{"compound": "decomposition of adsorbed SiHI3 to adsorbed SiI3 and adsorbed H on the silicon-terminated (10-11) face of hexagonal MoSi2", "method": "harmonic transition-state theory on RPBE//rev-vdW-DF2", "remark": "the surface itself rearranges; an adsorbate has partly split; the saddle is mainly another motion than the bond's breaking; further bonds break past the saddle", "log10 of the backward rate constant in s⁻¹ (300 °C, per site at unit coverages)": 3.8}